amorphous Te-Sb-Se (33 at.% Sb and 32 at.% Se, balance Te) by r2SCAN with HSE06's shift (remark: a learned potential made the glass) → optical constant n at 1550 nm 4.393
amorphous Ta-Si-O (cation ratio Ta:Si = 68:32) by DFT (r2SCAN) (remark: a learned potential made the glass) → static dielectric constant 12.018